First-principles data

GeSi4Sn in I-4m2, tetragonal, antimony at the tin position, 1 out of 5 | DFT (PBEsol) (remark: doubtful) | substitution energy: 0.48 eV